Simulation summary

Formula; Case; Method; Remark; Shift of the vacuum level by the adsorbate (relative to the adsorbate-free surface) [eV]
bare monoclinic HfO2(001); intact adsorbed HfCp(NMe2)3, coverage 0.95 per nm²; r²SCAN on r²SCAN+rVV10 geometries; "the surface is metastable, as it has a lower form; partly dissociated, with a bond stretched by over 18%; a bond of the surface opens"; -0.70
α-Al₂O₃ (0001) (hydroxylated, bridging OH: 15.3 nm⁻²); intact adsorbed In(acac)3, coverage 0.73 × 10¹⁴ cm⁻²; r²SCAN on r²SCAN+rVV10 geometries; -; -0.17
α-cristobalite SiO2(101) with 4.9 single silanols per nm²; adsorbed product of the step O-Co(C5H5)* + H2S → O-Co(SH)* + CpH (earlier: CoCp2 binds at O-H and loses Cp as CpH), coverage 0.61 per nm²; r²SCAN on r²SCAN+rVV10 geometries; the product may have lower forms; 0.03
F/Si(100)-(2×1) (1 ML, one F per dimer atom); intact adsorbed Ti(NMe2)4, coverage 0.85 × 10¹⁴ cm⁻²; r²SCAN on r²SCAN+rVV10 geometries; "partly dissociated, with a bond stretched by over 18%; at best metastable, as a reacted form is lower"; -1.72